Calculated properties

c-indium oxide, B at the In position, 24d site (0.28, 0, 0.25) by r²SCAN with HSE06 band edges => emission width at 300 K (electron capture at charge +1) 0.56 eV
Na3As-type rubidium antimonide, Sr at the Rb position, 2b site (0, 0, 0.25), under growth conditions most favorable to the defect by r²SCAN+rVV10 with HSE06 band edges => formation energy with Fermi level in mid gap -0.05 eV
wurtzite CdSe in P63mc, Ta on Cd's site by DD-RSH-CAM (remark: further charges may be stable) => zero phonon line (hole capture at charge +1) 1.22 eV, relaxation energy (hole capture at charge +1) 0.33 eV, mean phonon energy (hole capture at charge +1) 24 meV, lower bound on the Huang Rhys factor (hole capture at charge +1) 14.1, classical barrier to nonradiative capture (hole capture at charge +1) 0.59 eV, emission peak if radiative (hole capture at charge +1) 0.89 eV
Cs2F6KV in R-3m, (10-11) face, top layer half a plane of K, then Cs, from the bulk band edges by HSE06 => electron affinity 0.15 eV